First-principles data

ωB97M-V/SMD//B3LYP-D4 with no outer waters gives RuBr(H2O)5²⁺ (aq) (octahedral, spin multiplicity 2) a Ru-Br bond order (Wiberg) of 0.72, a lowest Ru–O(H2O) WBI of 0.31 and a max. WBI(Ru–OH2) of 0.40.